Task: estimate the r2SCAN result for PdPt4Au in P4/mmm.
Answer: interband ε2 (3 eV) 11 and interband ε2 (5 eV) 4.5

Q: What does r2SCAN give for Sc2Se in Cmcm, no. 63?
A: The electrons per atom (filled shells, Sc 3d) is 1.8, the band centre from the Fermi level (filled shells, Sc 3d) is -1.45 eV, the electrons per atom (filled shells, Se 4p) is 4.8 and the band centre from the Fermi level (filled shells, Se 4p) is -4.54 eV.

Task: estimate the r2SCAN result for Fe5Rh in P4/mmm.
Answer: colour CIELAB (L*) 79, colour CIELAB (a*) 0.00, colour CIELAB (b*) 1 and colour CIELAB (C*) 1

Q: What does r2SCAN give for Sc3AuAl3Sn2 in P-62m, no. 189?
A: The mean Bader charge (Sc) is 1.47 e, the mean Bader charge (Au) is -3.40 e, the mean Bader charge (Al) is 1.12 e and the mean Bader charge (Sn) is -2.19 e.

Task: estimate the r2SCAN+rVV10 result for Tl2PaPuSe4 in P2/m, no. 10.
Answer: nearest neighbours (Pa–Se) 2.88 Å, nearest neighbours (Pu–Se) 2.95 Å and nearest neighbours (Tl–Se) 3.27 Å

Q: What does r2SCAN+rVV10 give for K4MnSc3Te8 in R-3m, no. 166?
A: The states at Fermi level with spin-orbit coupling is 0.23 per eV per atom.

Q: What does r2SCAN+U give for Na2CaPuCl8 in P2/m?
A: The sizes of spin moments (with spin-orbit coupling, Pu) is 3.68 μB and the net spin moment (with spin-orbit coupling) is 3.86 μB per formula unit.

Q: What does HSE06 give for MgZrN2 in I41/amd, no. 141?
A: The calculated least direct gap is 1.60 eV and the calculated band gap with spin-orbit coupling is 1.57 eV.

Task: estimate the r2SCAN+rVV10 result for Ba3UZrS6 in R-3c, no. 167.
Answer: mean Bader basin volume (Ba) 26.4 Å³, mean Bader basin volume (U) 23.4 Å³, mean Bader basin volume (Zr) 13.1 Å³ and mean Bader basin volume (S) 29.7 Å³

Task: estimate the r2SCAN+U+rVV10 shifted to the HSE06 gap result for RbKFeCl4 in P21, no. 4.
Answer: onset of direct absorption at 1 per μm 4.00 eV, calculated onset above band gap 0.32 eV, onset of direct absorption at 10 per μm 5.65 eV, direct absorption at 589 nm 0.00 per μm and efficiency of an ideal solar cell 0.5 μm thick by direct absorption 0.1 %

Q: What does r2SCAN+U give for Cu2FeO2(BO3) in P1, no. 1?
A: The energy above hull is 30 meV/atom and the density is 5.11 g/cm³.

Q: What does r2SCAN+rVV10 give for Li2AgThCl8 in P-1, no. 2?
A: The hole mass (at 3° from [1−10]) is 2.2 m_e and the hole mass (at 4° from [11−1]) is 7.1 m_e.